{"compound": "MgSn3O4", "space_group": "Pmm2", "system": "neutral Mg-on-Sn antisite (site 2 of 2), 32-atom cell, from the pure elements", "method": "PBEsol+D3(BJ)", "remark": "doubtful: it includes the strain energy of another functional's geometry", "formation energy [eV]": -1.73}
{"compound": "YSc6InN8", "space_group": "Cmmm, no. 65", "system": "neutral point defect V_N (next to 1 In, 4 Sc and 1 Y), 32-atom cell, chemical potentials of the pure elements", "method": "DFT (r2SCAN)", "remark": "doubtful: it includes the strain energy of another functional's geometry", "formation energy [eV]": 3.23}
{"compound": "divanadium hydride", "space_group": "I41/amd, no. 141", "system": "neutral point defect C_i, V-rich limit, 24-atom supercell", "method": "DFT (r2SCAN)", "formation energy [eV]": -0.74}
{"compound": "Ti2ZnSn", "space_group": "Pmmm, no. 47", "system": "neutral point defect V_Zn, 32-atom cell, chemical potentials of the pure elements", "method": "PET-OMAD-S (machine-learned potential)", "formation energy [eV]": 2.00}
{"compound": "alpha-quartz BeF2", "space_group": "P3121", "system": "neutral Be vacancy, 27-atom cell, Be-rich", "method": "DFT-PBEsol", "remark": "doubtful: it includes the strain energy of another functional's geometry", "formation energy [eV]": 12.15}
{"compound": "InGaAl2O6", "space_group": "Cm, no. 8", "system": "neutral point defect V_O (site 3 of 6), 30-atom cell, chemical potentials of the pure elements", "method": "DFT-PBEsol", "remark": "doubtful: it includes the strain energy of another functional's geometry", "formation energy [eV]": 4.01}
{"compound": "ordered BaI0.25Cl1.75", "space_group": "Pm, no. 6", "system": "neutral point defect H_i, 24-atom cell, chemical potentials of the pure elements", "method": "DFT (LDA)", "formation energy [eV]": 2.10}
{"compound": "ScInAlN3", "space_group": "P3m1, no. 156", "system": "neutral point defect V_Sc, 24-atom cell, chemical potentials of the pure elements", "method": "DFT (LDA)", "formation energy [eV]": 9.24}